- C54 titanium disilicide, substitutional W on the Si site, 1 in every 24 substituted: DFT-PBEsol density of states within about 0.4 eV of the Fermi level 0.419 states/eV per atom
- Zr$_{4}$Se$_{3}$Te$_{5}$ (Pm), two-dimensional crystal, 1L: HSE06+D3(BJ) (remark: doubtful) theoretical smallest direct gap 0.239 eV